Computed values

With r2SCAN on HSE06 geometries, we obtain for the Ni interstitial (Ni_{i}) in hexagonal GaN (charge +1, spin 1/2, about Cs symmetry, nucleus: Ga with 4 N at 1.90 to 2.10 Å and 1 Ni at 2.31 Å, 2.31 Å from the atom with the most spin, mean of 2 alike) (remark: the sign means little, as η is near 1) a quadrupole coupling eQVzz/h of ⁶⁹Ga of 33.6 MHz.
With GGA-PBEsol, we obtain for the band of the bend of OH bonded to Si (2 modes per cell) at the reacting site after the step O-H* + Si(nPr)Cl3 → O-Si(nPr)Cl2* + HCl on OH-terminated α-cristobalite SiO2(101) with 4.9 single Si-OH groups per nm² (1.6 nm² per periodic cell) (remark: such values missed their lab check in r2SCAN+rVV10; the product may have lower forms; less sure, as it couples to atoms that were held) a harmonic wavenumber (intensity-weighted mean) of 853 cm-1.
With r2SCAN on r2SCAN+rVV10 geometries, we obtain for one Ar atom in a-C:H with a hydrogen content of 36 at.% (simulation cell C96H54) (at the bottleneck of one simulation cell, centered 1.6 Å from the nearest atom of the unperturbed glass, shortest guest–host contact Ar···H 2.04 Å) (remark: not checked against measurements; the glass is a bond-switching model) a barrier to permeation (highest point of the easiest path through the glass, relative to the free gas) of 2.58 eV and a barrier to diffusion (highest point of the easiest path through the glass, relative to the lowest site) of 2.36 eV.
With HSE06 on r2SCAN+rVV10 geometries, we obtain for polar orthorhombic (Pca21) HfO2 with Mg on 3.12% of the cation sites and compensating vacancies on 1.56% of the O sites (stress-free, one quasi-random Hf31MgO63 cell, lowest unconstrained path found for polarization reversal in 32 formula units) a theoretical band gap (at the transition state) of 5.5 eV.
With HSE06 on r2SCAN geometries, we obtain for an O atom (bonded to 1 In, 2 Ga and 1 Zn; to 1 In, 1 Ga and 1 Zn without the defect; 3.07 Å from the defect) at an O vacancy (charge +2; the missing O was bonded to 1 In, 1 Ga and 2 Zn; nearest metals Zn at 1.6 Å, In at 2.3 Å, Zn at 2.3 Å, Ga at 2.7 Å and In at 3.4 Å) in a-InGaZnO4 cooled at a rate of 270 × 10¹² K/s (remark: such values missed their lab check; a learned potential made the glass) a quadrupole coupling C_Q of ¹⁷O of 3.51 MHz.
With RPBE//rev-vdW-DF2, we obtain for CF3C(O)O adsorbed on the Rh (211) facet (remark: the same calculation in rev-vdW-DF2 missed its lab check) a formation energy (against H2O(g), CH4(g), HF(g) and H2(g)) of 4.59 eV.
With optB88-vdW//r2SCAN+rVV10, we obtain for (cyclopentadienyl)trimethoxohafnium adsorbed on a full inhibitor layer of bis(dimethylamino)dimethylsilane (bound by SiMe2(NMe2)2 → SiC4H12N* + C2H6N*; 1.3 per nm²), less one molecule per cell, on bare W(110) (1.48 nm² cell) (remark: not checked against measurements) a molecular adsorption energy (negative if bound) of -2.26 eV.
Calculations on the gas-phase dissociative electron attachment e⁻ + HfCp(OH) → HfCp + OH⁻ with B2GP-PLYP-D3(BJ)//ωB97X-D3(BJ) (remark: not checked against measurements; spin-contaminated) yield a thermochemical threshold energy at 0 K of 4.05 eV.